Calculated properties

According to B2GP-PLYP-D3(BJ)//ωB97X-D3(BJ), gaseous TaMe⁻ (quartet, anion of: methyltantalum) (remark: the doublet is spin-contaminated, so the true gap may differ much) has a change in electronic energy from quartet to doublet of 0.58 eV. At the HSE06 on r²SCAN geometries level, an O atom (bonded to 1 In, 1 Ga and 2 Zn at 1.87 to 2.26 Å) in amorphous phase of InGaZnO4 (270 K/ps quench) (defect-free, melt-quenched sample 2) (remark: such values missed their lab check; a learned potential made the glass; the sign means little, as η is near 1) shows a C_Q(¹⁷O) of -1.35 MHz.